First-principles data

* NiAlP (No. 216): PBEsol bulk modulus B 147 GPa